DFT results

Task: estimate the PBEsol+DMFT result for Ca2NiTe4O10Cl2 in P-1.
Answer: largest screened d-shell local moment in the paramagnetic phase 1.865 Bohr magnetons and highest instantaneous on-site magnetic moment of the d electrons 1.901 Bohr magnetons

Task: estimate the HSE12 result for the (100) surface plane of ordered PbSe$_{0.5}$Te$_{0.5}$ in Pmmn (13.3 Å thick film) (remark: doubtful: it includes the strain energy of another functional's geometry).
Answer: γ$_{surf}$ 0.27 J m-2

Q: What does HSE give for a neutral vacancy on the cobalt sublattice (next to 2 Al, 8 Co and 2 Ni) in Co$_5$Ni$_2$Al$_5$ in C2 (36 atoms per supercell, pure elements as reference) (remark: doubtful: it includes the strain energy of another functional's geometry)?
A: The formation energy E$_f$ is 0.71 eV.

Q: What does HSE give for the (001) surface plane of ScHfNi in Pnma (11.4 Å thick film)?
A: The calculated energy gap is 0.00 eV.

Task: estimate the DFT-LDA result for a neutral Al vacancy in CsAlCl4 in Pnma (24-atom cell, from the pure elements) (remark: doubtful: it includes the strain energy of another functional's geometry).
Answer: formation energy E$_f$ 7.69 eV

Task: estimate the optPBE-vdW result for Co$_4$Pd$_3$Pt$_2$Ni$_4$ in Cm.
Answer: density of states within about 0.4 eV of the Fermi energy 1.219 states/eV per atom, degree of spin polarisation around E$_F$ -61.08 % and largest local spin magnetic moment μ$_{spin}$ 1.842 Bohr magnetons

Q: What does r²SCAN give for a tin-for-silicon substitution in CaCo$_2$SiGe in I4mm (1 in every 5 substituted)?
A: The length of lattice vector a is 3.936 Å, the unit-cell parameter c is 10.22 Å, the avg. dopant–NN distance (4 neighbors) is 2.453 Å and the relative change in volume per atom is 3.309 %.

Q: What does HISS give for a neutral Pd vacancy (8-fold site) in Sc2ZrPd3 in P4/mmm (24-atom cell)?
A: The density of states within about 0.4 eV of the Fermi energy is 0.700 states/eV per atom.